First-principles data

DFT (r2SCAN) predicts that Zn$_4$Cu$_5$ (I4/mmm, #139) has a shear modulus μ of 38.7 GPa, a modulus of elasticity in tension of 106 GPa, a Poisson ratio (ν) of 0.37, a ρ$_{calc}$ of 8.63 g/cm^3, a B of 133 GPa and a Ranganathan–Ostoja-Starzewski anisotropy index of 5.2.
DFT (r2SCAN) gives Ir$_2$RuSc$_4$ (R$\bar{3}$m, #166) an avg. Bader vol. (Sc) of 11.1 Å3, an avg. Bader vol. (Ru) of 21.4 Å3 and an avg. Bader vol. (Ir) of 32.0 Å3.
r²SCAN+rVV10 predicts that hafnium diselenide (R$\bar{3}$m, #166) has a m$_e$* (DOS) of 1.4 m0, a CB effective density of states at 300 K of 4.1e+19 cm⁻³, an energy separation between the two lowest conduction bands of 2.66 eV, a hole mass of 0.36 m0, a m$_h$* (DOS) of 0.94 m0 and a 300 K effective density of valence-band states N$_V$ of 2.3e+19 cm⁻³.
r²SCAN+U predicts that VPdF$_6$ (P$\bar{1}$, #2) has a m$_e$* of 4.70 m0.
r²SCAN+rVV10 gives C$_{22}$H$_{12}$Br$_2$N$_2$O$_2$ (Pc, #7) an atomic volume of 11.0 Å³/atom.
DFT (r2SCAN) predicts that LaNiAl5 (P4/mmm) has a bare Drude plasma energy of 5.03 eV, a lowest unscreened intraband plasma energy over electric-field directions of 3.54 eV, a first (lowest) plasmon energy of 14.91 eV, an α$_s$ (opaque sample) of 41 %, a visible light transmittance of a 10 nm film of 16 % and a width of the hyperbolic frequency range of 0.00 eV.
r²SCAN+U predicts that Ba2V3O9 (P21) has an avg. Bader vol. (Ba) of 23.9 Å3, an avg. Bader vol. (V) of 7.4 Å3 and an avg. Bader vol. (O) of 15.5 Å3.
DFT (r2SCAN) predicts that Al$_4$PdIrCa$_2$ (Amm2, #38) has a volume-normalised absorption cross-section of a small spherical particle in water over 400–700 nm of 25 μm²/μm³ and a volume-normalised absorption cross-section of a small spherical particle in water over 700–1350 nm of 5.7 μm²/μm³.
r²SCAN+U shifted to the HSE06 gap predicts that BaCaCo2F8 (P-1) has a refractive index in the long-wavelength limit of 1.50, an optical dielectric constant of 2.26, a real part of the complex refractive index at 589 nm of 1.51, an optical birefringence (λ → ∞) of 0.023, a Δn(589 nm) of 0.025 and an Abbe number (ν$_d$) of 74.
DFT (r2SCAN) gives Co$_2$LuGe$_2$ (I4/mmm, #139) an electric field gradient (EFG) V$_{zz}$ at lutetium nuclei of -5.83 ×10²¹ V/m², an EFG asymmetry (Lu) of 0.00, an abs(C$_Q$) for Lu of 492 MHz, a Lu NQR frequency ν$_{NQR}$ (highest line) of 105 MHz, an electric field gradient (EFG) V$_{zz}$ at cobalt nuclei of -2.90 ×10²¹ V/m² and an EFG asymmetry (Co) of 0.00.
DFT (r2SCAN) gives TiMn$_2$Se$_4$ (Cm, #8) a 11 component of the elastic stiffness tensor in Voigt notation of 83.3 GPa, a 12 component of the elastic stiffness tensor in Voigt notation of 29.3 GPa, a 13 component of the elastic stiffness tensor in Voigt notation of 31.8 GPa, a 22 component of the elastic stiffness tensor in Voigt notation of 111 GPa, a 23 component of the elastic stiffness tensor in Voigt notation of 32.3 GPa and a 33 component of the elastic stiffness tensor in Voigt notation of 89.5 GPa.
DFT (r2SCAN) gives PuRuSb (P-62m) an E$_{form}$ of -0.60 eV atom⁻¹.
DFT (r2SCAN) predicts that GaIrCoTi (F$\bar{4}$3m, #216) has a bare Drude plasma energy of 3.14 eV, a first (lowest) plasmon energy of 16.96 eV, an α$_s$ (opaque sample) of 52 %, a visible light transmittance of a 10 nm film of 23 % and a mean imaginary part of the interband dielectric function from 800 to 2500 nm of 18.
r²SCAN+rVV10 predicts that Ta$_6$Ba$_{11}$S$_{26}$ (P1, #1) has an energy above hull (E$_{hull}$) of 22 meV atom⁻¹, a cohesive energy per atom of 5.46 eV atom⁻¹, a ρ$_{calc}$ of 5.04 g/cm^3 and a formation energy with SOC of -1.868 eV atom⁻¹.
DFT (r2SCAN) gives RuSr$_3$LiO$_6$ (R$\bar{3}$c, #167) a m$_e$* (DOS) of 10 m0, a CB effective density of states at 300 K of 8.4e+20 cm⁻³, an energy separation to the next conduction band of the same spin of 0.00 eV, a hole mass of 9.0 m0, a m$_h$* (DOS) of 18 m0 and a 300 K effective density of valence-band states N$_V$ of 1.9e+21 cm⁻³.
DFT (r2SCAN) gives SnGaCu$_6$ (P$\bar{6}$m2, #187) an interband contribution to ε$_2$ at 3 eV of 13 and an interband contribution to ε$_2$ at 5 eV of 7.0.